Calculated properties

Formula  System  Method  Remark  Result
amorphous InGaZnO4 with 6.9 OH per nm²  band of the antisymmetric W-F stretch of F bonded to W (one mode per cell) at the reacting site before the step O-H* + O-WF5* → (O)2WF4* + HF (earlier: WF6 binds at O-H and loses F as HF), 1.2 nm² cell  rev-vdW-DF2  such values missed their lab check in r2SCAN+rVV10; one small patch, and a learned potential made the glass  harmonic frequency ω 577 1/cm
Si₃N₄  recoiling Si atom, β-Si₃N₄-type, 4 N neighbours, 182-atom cell, 0 K, knock-on launched along four-index [-0.54 0.06 0.49 -1], 34° off the nearest bond, miss distance 0.3 Å to the Si atom 3.0 Å ahead, single run at 97.2 eV recoil energy  r²SCAN molecular dynamics  -  kinetic energy of the primary knock-on atom at 412.7 fs 0.11 eV